r2SCAN meta-GGA predicts that Nb$_3$W$_2$Si$_3$C (10-11) (P6$_3$/mcm, no. 193) has an E$_{surf}$ of 2.45 J/m².

r2SCAN meta-GGA gives Ba$_2$La$_2$CuO$_3$N$_2$ (Immm, no. 71) an average volume per atom of 17.5 Å3/atom.

r2SCAN meta-GGA gives Fe$_2$Co$_4$SiAs (P4/mmm, no. 123) an average volume per atom of 11.5 Å3/atom.

r2SCAN meta-GGA gives Hf$_{10}$Sn$_2$Sb$_6$O (C2, no. 5) (spin polarisation off) a theoretical density of 11.45 g/cm^3, an E$_{coh}$ of 5.27 eV atom⁻¹ and an electronic DOS g(E$_F$) of 0.418 per eV per atom.